DFT results

We ran DFT-r2SCAN on Zr6ZnN4 (Cmcm, no. 63) and found that its bulk modulus K is 194 GPa.